Computed values

Zr3Ga3Al (#12), (100) face, film thickness 9.7 Å by DFT-LDA → work function 3.64 eV
ScTeI (#156), two-dimensional structure, 4-layer by HSE06+D3(BJ) (remark: doubtful: the gap is so narrow that the bands may be crossed or inverted) → computed band gap 0.11 eV
AuSn5Sb4 (#139) by optB88-vdW (remark: doubtful: it includes the strain energy of another functional's geometry) → formation energy 0.08 eV per atom
ordered Sc0.5Al0.5N (#156), (11-20) face, film thickness 8.3 Å by r²SCAN → ionization potential 4.61 eV
zircon-type LuVO4 (I41/amd) by DD-PBE0 → computed widest gap near the Fermi level 5.167 eV, computed gap between filled and empty levels 5.167 eV [lab value: band gap = 3.8 eV (single crystal)]
Ti2NbSn (Cmcm) by GGA-PBEsol → lowest optical phonon at the zone centre (negative if imaginary) 94.91 cm⁻¹
Ni3Si (Pm-3m), Cr substituting for Ni, 1 in 24 by HSE → density of states within about 0.4 eV of the Fermi level 0.250 states/eV per atom, spin polarisation near the Fermi level 27.69 %, net spin moment of the cell 12.22 μB, largest spin moment on one atom 2.970 μB
MoCo3Si5 (#119), neutral Mo on the Si site (site 3 of 3), supercell size: 36 atoms by HSE → density of states within about 0.4 eV of the Fermi level 0.185 states/eV per atom